Simulation summary

| compound | space group | case | theory | remark | result |
|---|---|---|---|---|---|
| GaGeSe | R$\bar{3}$m, #166 | - | HSE06+D3 | - | theoretical band gap 1.00 eV |
| ErNiSi | Pnma, #62 | - | r2SCAN meta-GGA | - | formation energy -0.88 eV per atom |
| LaPt$_3$Ga$_2$ | P6/mmm, #191 | - | r2SCAN meta-GGA | - | volume per atom 18.3 Å^3/atom |
| Mg2MnO4 | P4122 | - | r2SCANh | - | volume per atom 10.1 Å^3/atom |
| MgZrAl2 | P4/mmm | - | r2SCAN meta-GGA | - | net spin moment 0.00 Bohr magnetons per atom |
| Cu$_3$Sn$_2$Ta$_2$O$_{12}$ | Pn$\bar{3}$, #201 | - | r2SCAN+U | - | bulk elastic modulus 222 GPa |
| (110)-oriented SrLaMg$_2$O$_3$F$_3$ surface | Pmc2$_1$, #26 | - | r2SCAN meta-GGA | - | surface energy γ 1.06 J/m2 |
| NaCaReO$_5$ | P4/nmm, #129 | - | HSE06 hybrid DFT | - | theoretical E$_g$^dir 3.23 eV |
| Na$_2$SeO$_4$ (disodium selenate) | Fddd, #70 | - | r2SCAN+rVV10 | - | net spin moment 0.00 Bohr magnetons per atom |
| CaHfTeO6 | Pna21 | (210) surface | r2SCAN meta-GGA | - | surface energy γ 1.24 J/m2 |
| Ca2Si5N8 | Pmn21 | - | HSE06 hybrid DFT | - | net spin moment 0.00 Bohr magnetons per atom |
| RbSc$_{22}$C$_{17}$ | P$\bar{1}$, #2 | - | r2SCAN meta-GGA | - | calculated density 3.40 g/cm^3; E$_{compound}$ − E$_{competing}$ phases 94 meV/atom; cohesive energy 6.00 eV per atom; N(E$_F$) 0.31 per eV per atom |
| W$_2$N (ditungsten nitride) | P6$_3$/mmc, #194 | (10$\bar{1}$0) surface | r2SCAN meta-GGA | - | vacuum work function 4.88 eV |
| Cu$_7$NiO$_4$ | R$\bar{3}$m, #166 | - | r2SCAN meta-GGA | - | rigidity modulus 10 GPa; modulus of elasticity 29 GPa |
| (0001)-oriented KNiVO$_4$ surface | R$\bar{3}$, #148 | - | r2SCAN+U | - | ionization potential 4.56 eV |
| CsBaSr$_2$Ge$_4$ | Pmmn, #59 | - | r2SCAN meta-GGA | - | net spin moment 0.00 Bohr magnetons per atom |
| TaMoO$_4$ | I4$_1$md, #109 | - | r2SCAN meta-GGA | - | net spin moment 0.00 Bohr magnetons per atom |
| Al$_2$SnO$_5$ | Cmcm, #63 | - | r2SCAN meta-GGA | - | calculated density 4.79 g/cm^3; E$_{compound}$ − E$_{competing}$ phases 98 meV/atom; cohesive energy 5.75 eV per atom |
| Ti$_9$Cd$_2$Tl$_2$Al$_2$C$_5$ | R3m, #160 | - | r2SCAN+rVV10 | - | theoretical band gap 0.00 eV |
| Hg$_{11}$RuTe$_4$S$_8$ | P1, #1 | - | r2SCAN+rVV10 | - | volume per atom 27.7 Å^3/atom |
| (10$\bar{1}$2)-oriented Ti$_2$Co$_3$Si surface | P6$_3$/mmc, #194 | - | r2SCAN meta-GGA | - | vacuum work function 3.84 eV |
| SnSi2O5 | P21/c | - | r2SCAN meta-GGA | - | theoretical E$_g$^dir 3.29 eV |
| FePt$_2$Be | P4/mmm, #123 | - | r2SCAN meta-GGA | - | theoretical band gap 0.00 eV |
| (001)-oriented ZrGa$_2$ surface | Imma, #74 | - | r2SCAN meta-GGA | - | vacuum work function 4.39 eV |
| Hf$_2$Ta$_5$Ge$_2$C$_6$ | R$\bar{3}$m, #166 | - | r2SCAN+rVV10 | - | volume per atom 12.8 Å^3/atom |
| MgVO$_2$ | Fd$\bar{3}$m, #227 | - | HSE06 hybrid DFT | - | theoretical band gap 3.06 eV |
| ThMn$_7$Pt$_{23}$Au | Amm2, #38 | - | r2SCAN meta-GGA | - | bulk elastic modulus 213 GPa |
| BaNd$_2$Ir$_2$H$_{12}$Te | P2$_1$/m, #11 | - | r2SCAN meta-GGA | - | bulk elastic modulus 55 GPa |
| Ba$_2$Pa$_2$Hf$_2$N$_7$ | P$\bar{4}$m2, #115 | - | r2SCAN+rVV10 | the magnetic order is undecided | maximum local moment m$_{max}$ 0.21 Bohr magnetons; saturation magnetization 0.05 T; E(lowest non-FM order) − E(FM) 0.0 meV per magnetic atom |
| ordered Sc$_2$Mg$_{0.5}$Zn$_{0.5}$Cu$_2$ | P4/m, #83 | - | r2SCAN meta-GGA | - | formation energy -0.25 eV per atom |
| Ba$_3$SnSi$_3$Se | Cc, #9 | neutral vacant Se site (VSe), under selenium-rich conditions | r2SCAN+rVV10 | - | defect formation enthalpy ΔH$_f$ 4.47 eV |
| Cd(OH)F (cadmium hydroxide fluoride) | P2$_1$2$_1$2$_1$, #19 | - | HSE06 hybrid DFT | - | theoretical E$_g$^dir 3.88 eV; theoretical band gap in the presence of spin-orbit coupling 3.79 eV |